{"formula": "unsupported (011) nanosheet comprising 8 cationic layers of m-ZrO2 (P21/c)", "case": "with 1 NH3 taken up on each face per 38 Å² cell", "xc": "one-shot HSE06 on r2SCAN+rVV10 orbitals and geometries", "remark": "not checked against measurements", "surface energy (mean of both faces, relative to the crystal and free NH3 at 0 K) [J/m²]": 0.8, "energy relative to the bulk monoclinic (P21/c) phase and free NH3 at 0 K [meV per cation]": 249.6, "energy change from the bare film (per NH3 taken up, negative if favorable) [eV]": -1.521}
{"formula": "nonpolar o-phase (Pbcn) HfO2 (110) film with 3 layers of metal ions and vacuum on both sides", "case": "indexed on a 4.9 × 5.7 × 5.2 Å cell, bare", "xc": "r2SCAN on r2SCAN+rVV10 geometries", "remark": "not checked against measurements", "surface energy (mean of both faces) [J/m²]": 1.6, "energy relative to the bulk monoclinic (P21/c) phase [meV per cation]": 743.6, "energy of the crystal that it was cut from relative to the bulk monoclinic (P21/c) phase [meV per cation]": 92.7, "magnitude of the difference between its faces' vacuum levels [eV]": 0.00}
{"formula": "substrate-free Hf0.5Zr0.5O2 film with a thickness of 5 cation layers, cut parallel to the (111) plane of the polar Pca21 crystal", "case": "polar axis c, Hf and Zr in alternate planes, with 1 × (O replaced by N on the positive face and O replaced by F on the negative face) per 45 Å² cell", "xc": "r2SCAN on r2SCAN+rVV10 geometries", "remark": "not checked against measurements", "surface energy (mean of both faces, relative to the crystal and free HF and NH3 and H2O at 0 K) [J/m²]": 1.4, "energy relative to the bulk monoclinic (P21/c) phase and free HF and NH3 and H2O at 0 K [meV per cation]": 461.1, "energy of the crystal that it was cut from relative to the bulk monoclinic (P21/c) phase [meV per cation]": 54.6, "energy change from the bare film (per pair of charges put on the faces, taking up HF and NH3 and giving off H2O, negative if favorable) [eV]": 0.120, "vacuum level at the polarization's positive face minus that at its negative face [eV]": -0.26}